First-principles data

crystal; symmetry; system; functional; remark; result
LiCuGa2Se4; I-42m; -; r2SCAN meta-GGA; without LO-TO splitting; highest zone-center phonon frequency 380 cm-1
Ba4N2BrI; R-3m; -; r2SCANh; -; theoretical smallest direct gap 1.902 eV
tetragonal AlMo7; No. 123; -; HSE06 hybrid DFT; -; volume 15.3 Å³/atom
monoclinic K3La2YTe6; No. 12; -; GGA-PBEsol; doubtful; mean electron effective mass 0.49 m_e
tetragonal MgZr2Rh; No. 99; +0.5% uniaxial deformation along [110]; PET-OMAD-S (machine-learned potential); -; lowest optical phonon at the zone centre (negative if imaginary) 120.7 cm⁻¹
orthorhombic Cs2GeP2; No. 72; (100) plane strained biaxially by -3.6%; GGA-PBEsol; -; lowest optical phonon at the zone centre (negative if imaginary) 42.60 cm⁻¹
cubic Y3ScO; No. 221; -; HSE06 hybrid DFT; -; volume 23.3 Å³/atom
Fe2Co; P-3m1; -1.5% biaxial strain in the (0001) plane; r2SCAN meta-GGA; -; "density of states within about 0.2 eV of the Fermi level 0.315 states/eV per atom; spin polarisation near the Fermi level -21.00 %; largest spin moment on one atom 2.936 μB; energy relative to the unstrained cell 6.969 meV/atom; mean in-plane stress, positive in tension -6.887 GPa"
monoclinic ordered ZnTe0.75Se0.25; No. 8; -; HSE06 hybrid DFT; -; "hole mass (harmonic mean over directions) 0.372 m_e; shear modulus (Hill average) 9.59 GPa; Young's modulus (Hill average) 26.14 GPa; highest zone-centre vibration of the computed cell 228.9 cm⁻¹; energy of mixing from ZnSe and ZnTe in the I4/m structure 11.89 meV/atom; Poisson's ratio (Hill average) 0.363"
tetragonal Ti2VBi; No. 123; -; GGA-PBEsol; -; volume 17.3 Å³/atom
monoclinic VNi5; No. 12; +0.5% uniaxial deformation along [001]; r2SCAN meta-GGA; -; lowest optical phonon at the zone centre (negative if imaginary) 181.2 cm⁻¹
trigonal GaAl3AsBi3; No. 156; keeping the GaAl3AsSb3 lattice; r2SCAN meta-GGA; -; lowest optical phonon at the zone centre (negative if imaginary) 25.21 cm⁻¹
Cd2GeS4; I-4; on the lattice of Cd2GeSe4; HSE06 hybrid DFT; -; theoretical band gap 2.41 eV
MgVCl6; R-3; -; r2SCAN+SOC; -; theoretical band gap 0.00 eV
orthorhombic RbNaAuBi; No. 40; -; r2SCAN meta-GGA; doubtful; static dielectric constant 16.9
monoclinic KHS; No. 11; (001) plane strained biaxially by +1.2%; HSE06+BSE; -; refractive index at 589 nm with excitons 1.946
tetragonal PbGeTe4; No. 97; (001) plane strained biaxially by -0.5%; DFT-LDA; -; "density of states within about 0.2 eV of the Fermi level 0.244 states/eV per atom; energy relative to the unstrained cell 0.471 meV/atom; mean in-plane stress, positive in tension -0.458 GPa"
rhombohedral In4C3; No. 166; -; MACE-MPA-0 (machine-learned potential); -; bulk modulus 60 GPa
orthorhombic InAl2P3; No. 31; -; PBEsol0; -; theoretical smallest direct gap 2.485 eV
orthorhombic Zr2AuAg; No. 25; keeping the Zr2AuZn lattice; r2SCAN+rVV10; -; "density of states within about 0.2 eV of the Fermi level 1.023 states/eV per atom; mean Fermi velocity 3.239 10⁵ m/s"
trigonal WVS3Se; No. 156; -; r2SCAN+D3(BJ); -; "lattice constant a 3.205 Å; lattice constant c 12.33 Å; density 6.209 g/cm³; mean distance to the nearest neighbour 2.401 Å"
tetragonal CaMgSe2; No. 115; -; PET-OMAD-S (machine-learned potential); -; "mean lattice thermal conductivity at 300 K 3.161 W/(m K); lattice thermal conductivity across the c axis at 300 K 3.782 W/(m K); lattice thermal conductivity along the c axis at 300 K 1.919 W/(m K); mean lattice thermal conductivity at 300 K with a single isotope of each element 3.216 W/(m K)"
Pd3Ag; Pm-3m; -2.25% biaxial strain in the (001) plane; EAM (force field); -; volume 15.0 Å³/atom
rhombohedral Cs3SbTe3; No. 160; -; GW (G0W0 from r2SCAN); -; theoretical smallest direct gap 2.445 eV